First-principles data

formula  space group  case  functional  result  measured
Ca2OTe  Cmcm  -  DFT (r2SCAN)  formation energy from the elements -2.5 eV/atom  -
ScGa  Cmcm  -  revTPSS  formation energy from the elements -0.7 eV/atom  -
Mg3TeS2  Cmc21  -  r2SCAN+rVV10  formation energy from the elements -1.4 eV/atom  -
MnFe<sub>2</sub>CoPt<sub>4</sub>  P4/mmm  -  DFT (r2SCAN)  formation energy from the elements -0.4 eV/atom  -
SnNbO<sub>3</sub>F(1 1 0) surface  Pna2<sub>1</sub>  -  DFT (r2SCAN)  ionization potential 6.1 eV  -
Li<sub>2</sub>CuF<sub>6</sub>  P4<sub>2</sub>/mnm  -  DFT (r2SCAN)  bulk modulus B 53 GPa  -
LiMn2N3  R-3m  -  DFT (r2SCAN)  cell volume per atom 10 A^3/atom  -
beta-NaFeO<sub>2</sub>(1 0 0) surface  -  -  DFT (r2SCAN)  ionization potential 4.3 eV  -
GeW<sub>2</sub>O<sub>7</sub>  P2/c  -  r2SCAN+U+rVV10  net magnetization 0.0 μ_B/atom  -
BaZrSe<sub>2</sub>S  Pnma  -  r2SCAN+rVV10  bulk modulus B 55 GPa  -
BaMn<sub>3</sub>FeF<sub>11</sub>  P6<sub>3</sub>  -  PBE0  max. atomic moment 4.27 μ_B; saturation magnetisation μ_0M_s 0.51 T; magnetic energy difference ΔE = E<sub>other</sub> − E<sub>FM</sub> (lowest-energy other order) -32 meV per magnetic atom  -
LaAl<sub>4</sub>Si<sub>3</sub>  R-3m  -  DFT (r2SCAN)  crystallographic density D<sub>x</sub> 3.36 g cm⁻³; atomization energy per atom 4.24 eV/atom; density of states at the Fermi level 0.41 per eV per atom  -
NiFeHfO<sub>5</sub>  Pbca  -  r2SCAN+U  max. atomic moment 3.82 μ_B; saturation magnetisation μ_0M_s 0.00 T; magnetic energy difference ΔE = E<sub>other</sub> − E<sub>FM</sub> (lowest-energy other order) -69 meV per magnetic atom  -
FeNi2Bi  Pmna  -  r2SCAN+rVV10  crystallographic density D<sub>x</sub> 9.17 g cm⁻³; decomposition energy ΔE<sub>d</sub> (compound minus competing phases) 37 meV atom⁻¹; atomization energy per atom 4.38 eV/atom; density of states at the Fermi level 0.43 per eV per atom  -
FeRhAl<sub>2</sub>  I4/mmm  -  DFT (r2SCAN)  net magnetization 0.0 μ_B/atom  -
MnFeF<sub>5</sub>  Pmma  -  r2SCAN+U  max. atomic moment 4.06 μ_B; saturation magnetisation μ_0M_s 0.00 T; magnetic energy difference ΔE = E<sub>other</sub> − E<sub>FM</sub> (lowest-energy other order) -84 meV per magnetic atom  -
Bi<sub>2</sub>Po<sub>2</sub>Te(1 0 0) surface  Pnma  -  r2SCAN+rVV10  E<sub>surf</sub> 0.2 J/m²  -
AsTeBr  F-43m  -  hybrid DFT (HSE06)  calculated band gap 1.6 eV  -
GeTc<sub>2</sub>O<sub>6</sub>  P-31m  -  hybrid DFT (HSE06)  formation energy from the elements -1.5 eV/atom  -
CuFe5O8  F-43m  -  r2SCAN+U  net magnetization 1.1 μ_B/atom  Cu0.5Fe2.5O4 (alloy, spinel, Fd-3m): saturation moment per atom = 0.723 μB (polycrystal, quenched from 1150 °C)
half-Heusler VCoSb  -  -  r2SCAN+rVV10  net magnetization 0.3 μ_B/atom  saturation moment per atom = 0.06 μB (C1b, annealed at 850 C, weak itinerant ferromagnet, static magnetization)
MoNi<sub>4</sub>P  Pnma  -  DFT (r2SCAN)  max. atomic moment 0.55 μ_B; saturation magnetisation μ_0M_s 0.17 T; absolute DOS spin polarization at E<sub>F</sub> 4 %; magnetic energy difference ΔE = E<sub>other</sub> − E<sub>FM</sub> (lowest-energy other order) 4 meV per magnetic atom  -
Mo<sub>3</sub>BN<sub>5</sub>  Cm  -  DFT (r2SCAN)  crystallographic density D<sub>x</sub> 6.25 g cm⁻³; decomposition energy ΔE<sub>d</sub> (compound minus competing phases) 72 meV atom⁻¹; atomization energy per atom 5.90 eV/atom; density of states at the Fermi level 0.18 per eV per atom  -
InHf2TaO8  I-42m  (114) surface  DFT (r2SCAN)  E<sub>surf</sub> 1.2 J/m²  -